Simulation summary

amorphous Al2O3 with 7.2 F per nm², reaction F* + RuO4 → RuO4F* (bound by one of its O in the place of that F), 1.11 nm² cell, gas at 10 Pa; transition-state theory on r²SCAN+rVV10 (remark: this method missed its lab check on sticking probabilities; one patch of a glass that a learned potential made; the slab has a lower form); Arrhenius activation energy Ea with the adsorbed state as initial state, T = 250 °C: 1.00 eV; log10 of the prefactor of the reaction from the adsorbed state in s⁻¹ at 250 °C: 12.1; log10 k_fwd (k_fwd in s⁻¹, adsorbed reactant) at 250 °C: 2.5; log10 kr (reverse reaction, kr in s⁻¹) at 250 °C: 10.1; log10 of the forward turnover frequency in s⁻¹ at 250 °C, neglecting the reverse reaction: -1.3
glassy SiO2 of low density, reaction Si-O + HF → Si-F + H-O of one molecule with one Si-O bond, for one representative 1.62 Å Si–O bond, attacked Si coordinated by 4 O, leaving O by 2 Si, Si–O–Si angle 129°; rev-vdW-DF2 on r²SCAN+rVV10 geometries (remark: the same calculation in r2SCAN+rVV10 missed its lab check on reaction energies; the glass is a bond-switching model); overall reaction energy from the free gas molecule and guest-free glass to the product (negative if downhill): 0.30 eV
low-density a-InGaZnO4 model with ρ = 5.53 g·cm⁻³, In atom (with a share of the trapped electrons; neighbours O at 2.04, 2.10, 2.29 and 2.37 Å; nearest metal Ga at 2.59 Å; 1.54 Å from the defect) at an O vacancy (charge 0; the missing O was bonded to 3 In and 1 Ga; nearest metals In at 1.5 Å, Ga at 1.8 Å, In at 2.6 Å, In at 2.7 Å and Ga at 3.2 Å); r²SCAN ΔSCF (remark: not checked against measurements; a learned potential made the glass; includes a lasting rearrangement of the glass); EB(In 3d) − ⟨EB(In 3d, defect-free film)⟩: 0.04 eV
F-terminated m-ZrO2(-111) (18.0 F nm⁻²), reaction ZrCl4* → Zr vacancy + ZrCl4(g) at a top Zr atom (originally bonded to already come out onto the surface, 6.4 Å from its site, and has 6 F), 1.33 nm² cell of a rebuilt version of the surface; rev-vdW-DF2//r²SCAN+rVV10 (remark: not checked against measurements; a state may be metastable; the surface has many rebuilt forms, and lower ones may exist; the surface is metastable, as it has a lower form); energy required for desorption of the etch product: 1.60 eV
amorphous Si3N4 with NH2 and NH (rearranged, 6.9 HCl adsorbed per nm²), A = 1.16 nm² per surface cell; r²SCAN+rVV10 (remark: a rebuilt layer, which a real surface needn't reach; one patch of a glass that a learned potential made); pre-modification mean Bader charge, lifted surface N bonded to 1 added H: -2.40 e; mean Bader charge of lifted surface N bonded to 1 H from the added atoms, after modification: -2.03 e; d_avg of uncleaved nitrogen–silicon back bonds before the surface is modified (surface N subsequently raised and coordinated by 1 added H): 1.721 Å; mean interatomic distance r(N–Si) in the modified structure for intact back bonds of outward-displaced surface N coordinated by 1 added H: 1.694 Å
c-silicon, N interstitial adjacent to Sb on a lattice site, charge +1, spin 1/2, about Cs symmetry, nucleus: Si with 4 Si at 2.34 to 2.36 Å, 5.7 Å from the atom with the most spin, mean of 2 alike; PBEsol on HSE06 geometries (remark: sensitive to the k-mesh; the isotropic part lacks core polarization); Si-29 contact hyperfine constant: -9.67 MHz; b(²⁹Si) (A∥ = a + 2b): -1.03 MHz
gas-phase reaction vtms → Si(CH2)(CH3)2 + C2H4, vtms: vinyltrimethylsilane, SiC5H12; CCSD(T)//PBE0-D3(BJ) (remark: the same calculation in ωB97M-V missed its lab check on main-group barriers); activation enthalpy at 298 K (one step): 360.2 kJ/mol
baddeleyite-type hafnium oxide, substitutional Hg impurity at the Hf site, spin-polarized, total moment 1 μB at charge state -3 and 0 μB at charge state -4, not the lowest-energy structure but a metastable one at charge state -3; DD-r²SCAN (remark: one charge is never the lowest (negative U); it has rearranged away from the named sites; such barriers missed their lab check, and real ones can be far lower); classical electron trapping barrier from configuration-coordinate potential energy curves, defect charge -3 before capture: 0.06 eV; Eb (Marcus), electron capture, q = -3: 0.08 eV
orthorhombic diruthenium phosphide (No. 62), r2SCAN-relaxed structure, b < a < c; r²SCAN with spin–orbit coupling; a-axis ρ₀λ figure of merit in the constant-mean-free-path approximation: 19.6 ×10⁻¹⁶ Ω m²; ρλ along the b axis at constant λ: 24.4 ×10⁻¹⁶ Ω m²; (ρ₀λ)_c, constant mean free path: 24.8 ×10⁻¹⁶ Ω m²; ratio λ/⟨σ⟩ of mean free path to direction-averaged conductivity (constant λ): 22.7 ×10⁻¹⁶ Ω m²
amorphous In-Ga oxide (In:Ga = 1:5), O atom (bonded to 1 In and 2 Ga at 1.85 to 2.42 Å), defect-free, quenched sample 1; LAK on r²SCAN geometries (remark: such values missed their lab check; a learned potential made the glass; the sign means little, as η is near 1); C_Q(¹⁷O): -3.23 MHz
BuSH adsorbed on hydroxylated anatase TiO2(001), with 4.7 terminal OH per nm², molecular adsorbate, areal density 0.78 nm⁻²; ωB97M-V//r²SCAN+rVV10 (remark: not checked against measurements; the real surface's reconstruction is left out); adsorption energy, negative when adsorption is favourable: -0.74 eV
cubic rhodium aluminide (No. 221), suspended (110)-oriented film, 1.89 nm in thickness,, thickness 9 ML, temperature 300 K, current direction [1-10]; r2SCAN (remark: not checked against measurements); G_ball/W: 8.18 G₀/nm; Sharvin conductance per unit cross section GSh/A: 0.335 ×10¹⁵ S/m²; ballistic conductance per area normalized to the bulk value: 0.813; relative conductivity σ/σ_bulk (constant-τ approximation, same τ for both): 0.699
bare AlN(10-10), N atom (in C4H13N2Si; bonded to 2 C and Si, and to Al of the surface) of reacted SiH(NMe2)3 (split into C4H13N2Si (on Al and N) and C2H6N (on Al)), coverage 1.08 per nm²; r²SCAN+rVV10 (remark: other products may be lower); N-C bond length (min): 1.48 Å; maximum N–C bond length: 1.49 Å; N-Si bond distance: 1.93 Å; adsorbate–surface N–Al bond length: 1.99 Å; height relative to the topmost heavy atom of the surface before adsorption: 1.8 Å
orthorhombic Pd2 Si1 Y1 (No. 62), crystal structure from r²SCAN, lattice constants ordered c < b < a; r²SCAN with spin–orbit coupling + Boltzmann transport with a constant mean free path (remark: the same calculation in r2SCAN missed its lab check; so anisotropic that a polycrystal's value can lie far from the mean); weak-field ordinary Hall coefficient at 295 K with the magnetic field along the a axis: -3.21 ×10⁻¹⁰ m³/C; ordinary Hall coefficient for B ∥ b and ωcτ ≪ 1 at 295 K (RH < 0 for electrons): 2.74 ×10⁻¹⁰ m³/C; ordinary Hall coefficient R0 in the low-field limit (T = 295 K, H ∥ c, negative for electrons): -9.23 ×10⁻¹⁰ m³/C; ordinary Hall coefficient R0 in the weak-field limit at 295 K, averaged over directions (negative for electron-like carriers): -3.23 ×10⁻¹⁰ m³/C
the gas-phase dissociation WF4Cl⁺ → WF3Cl⁺ + F; ωB97M-V//ωB97X-D3(BJ) (remark: not checked against measurements); energy change on dissociation at 0 K: 4.41 eV
hexagonal La1 Pb1 Pd1 (No. 189), cell and coordinates from the r²SCAN meta-GGA; HSE06 + Boltzmann transport with a constant relaxation time (remark: the same calculation in r2SCAN missed its lab check on Hall coefficients for a constant mean free path; so anisotropic that a polycrystal's value can lie far from the mean); weak-field ordinary Hall coefficient at 295 K with the magnetic field along the a axis: 6.36 ×10⁻¹⁰ m³/C; ordinary Hall coefficient R0 in the low-field limit (T = 295 K, H ∥ c, negative for electrons): -12.8 ×10⁻¹⁰ m³/C; ordinary Hall coefficient R0 in the weak-field limit at 295 K, averaged over directions (negative for electron-like carriers): -0.040 ×10⁻¹⁰ m³/C
3C-silicon carbide, substitutional Ti impurity at the C site, defect charge +2, off-center Ti resembling an interstitial next to a vacancy, scattering by free carriers excluded, 1e20 defects per cm³; HSE06 (partly with r²SCAN force constants) + T-matrix and Boltzmann transport (remark: the same calculation in r2SCAN missed its lab check on dopants that give free carriers; may not be converged in the phonon mesh; from a small supercell, whose images affect the defect strongly); LTC at room temperature with the defect modelled solely by its mass difference ΔM: 316 W/mK
a-In–Ga–Zn–O with cation ratio In:Ga:Zn = 4:2:3, Ga atom (bonded to 4 O; 2.96 Å from the defect) at interstitial H (charge -1; as H on metal; nearest metals In at 1.7 Å, In at 2.1 Å, Zn at 2.9 Å, Ga at 3.0 Å and In at 3.1 Å); r2SCAN (remark: such values missed their lab check; a learned potential made the glass; usually not the lowest form at this charge); ⁷¹Ga quadrupolar coupling constant C_Q: 18.1 MHz; asymmetry parameter η of the electric field gradient tensor: 0.87
the reaction CO* → C* + O* on Mo(111); optB88-vdW//rev-vdW-DF2 (remark: not checked against measurements); reaction energy with each species adsorbed separately: -0.90 eV
tetragonal barium titanate (No. 99), substitutional Hf impurity at the Ba site; HSE06 (remark: the perfect host is probably unstable at 0 K; a further charge may be stable); most positive stable charge: 2 e; q_min (lowest stable charge state): 0.00 e
dissociation of adsorbed NH3 into adsorbed NH2 and H on O-precovered Ru(0001) (7.9 O atoms per nm²), lateral cell area: 1.02 nm²; r²SCAN+rVV10//rev-vdW-DF2 (remark: the same calculation in rev-vdW-DF2 missed its lab check on clean surfaces' barriers); transition-state energy relative to the adsorbed reactant: 1.90 eV; reverse barrier height, Eb,rev, from products at infinite separation on the surface: 1.10 eV; ETS − E(gas-phase reactant): 0.30 eV; transition-state energy relative to that on the clean surface, both referenced to the gas phase: 0.36 eV
fluorinated β-Ga2O3(010), with 11.6 F per nm², reaction Ga* + 3 F* + SiBr4(g) → Ga vacancy + GaF2Br(g) + SiFBr3(g) at a top Ga atom (originally bonded to 3 F and 2 O), 1.37 nm² cell; RPBE//r²SCAN+rVV10 (remark: r2SCAN+rVV10 missed its lab check on which materials etch; the surface is metastable, as it has a lower form); net reaction energy per atom removed: 1.20 eV
tetragonal Ag2 Ba1 Sn2 (No. 139), cell and coordinates from the r²SCAN meta-GGA; LAK; ballistic-limit conductance per cross-sectional area, current crossing the (001) plane: 0.520 ×10¹⁵ S/m²; ballistic-limit conductance per cross-sectional area, current crossing the (100) plane: 0.416 ×10¹⁵ S/m²; ballistic-limit conductance per cross-sectional area, current crossing the (110) plane: 0.410 ×10¹⁵ S/m²; ballistic-limit conductance per cross-sectional area, current crossing the (101) plane: 0.435 ×10¹⁵ S/m²; ballistic-limit conductance per cross-sectional area, current crossing the (111) plane: 0.420 ×10¹⁵ S/m²
first activated complex formed as H2SO4 splits the silicon–oxygen bond of Si(OH)2F-OSiH3 (a cluster mimicking SiO2) in aqueous solution, 3 further explicit waters, etchant at 1 mol/L, its parts already together, associative path; at this point: Si-O forms; ωB97M-V/SMD//B3LYP-D4; Wiberg index of the scissile Si–O bond to the leaving group: 0.74; IAO charge on the central Si atom: 1.97 e; intrinsic atomic orbital (IAO) charge of the departing oxygen: -1.02 e; WBI of the forming Si–O bond: 0.21